Computed values

β-Ga2O3 (010) surface without adsorbates, surface Ga atom (bonded to 5 O; 1.7 Å below the adsorbate-free surface's top heavy atom) beside intact adsorbed HfCl4, coverage 0.73 × 10¹⁴ cm⁻² / PBEsol ΔSCF on r2SCAN+rVV10 geometries (remark: its lab check passed, but had no case like this; the surface is metastable, as it has a lower form; at best metastable, as a reacted form is lower; a bond of the surface opens) / core-level Ga 2p3/2 binding-energy shift (relative to the substrate's own line): 0.36 eV
clean GaN(10-10), surface Ga atom (bonded to 3 N, and to S of the adsorbate; 0.1 Å below the adsorbate-free surface's top heavy atom) beside intact adsorbed EtSH, coverage 1.01 × 10¹⁴ cm⁻² / HSE06 ΔSCF on r2SCAN+rVV10 geometries (remark: its lab check passed, but had no case like this; at best metastable, as a reacted form is lower) / core-level Ga 2p3/2 binding-energy shift (relative to the substrate's own line): 0.42 eV
clean GaAs(110), surface Ga atom (bonded to 3 As, and to Cl of the adsorbate; 0.5 Å below the adsorbate-free surface's top heavy atom) beside intact adsorbed ZrCl4, coverage 0.74 × 10¹⁴ cm⁻² / PBEsol ΔSCF on r2SCAN+rVV10 geometries (remark: its lab check passed, but had no case like this) / core-level Ga 2p3/2 binding-energy shift (relative to the substrate's own line): 0.19 eV